Simulation summary

Task: estimate the DFT (r2SCAN) result for Sr2Ni3ZnGa4 [P-4m2].
Answer: energy of formation -0.37 eV per atom